rev-vdW-DF2 predicts that the band of the rock of CH3 bonded to C (mixed with the C-C stretch of CH3 bonded to C; rock of CH3 bonded to N; the lower in wavenumber of 2 such; 3 modes per cell) at the reacting site after the step Si-H* + Hf(NEtMe)4 → Si-Hf(NEtMe)3* + HNEtMe on Si(111), with one H on each top Si atom (1.2 nm² cell) (remark: not checked against measurements; the product may have lower forms) has an infrared intensity per cell for polarization perpendicular to the surface of 4.2 km/mol.
GGA-PBEsol gives the band of the Si-O stretch of OH bonded to Hf and Si (mixed with the motion of the slab's own bonds; one mode per cell) at the reacting site before the step O-HfCl3* + NH3 → O-HfCl2(NH2)* + HCl (earlier: HfCl4 binds at O-H and loses Cl as HCl) on α-cristobalite SiO2(101) with 4.9 single silanols per nm² (1.6 nm² cell) (remark: not checked against measurements; less sure, as it couples to atoms that were held; rough, from few k-points) an in-plane infrared intensity Ix + Iy per cell of 280 km/mol.
rev-vdW-DF2 gives the band of the scissor of NH2 bonded to Si (3 modes per cell) at the reacting site after the step N-H* + SiMe3(NMe2) → N-SiMe2(NMe2)* + CH4 on (0001)-oriented β-Si3N4 with 6.0 NH2 and 6.0 NH surface species per nm² (A_cell = 1.5 nm²) (remark: not checked against measurements; the product may have lower forms) an infrared intensity per cell for polarization perpendicular to the surface of 55 km/mol.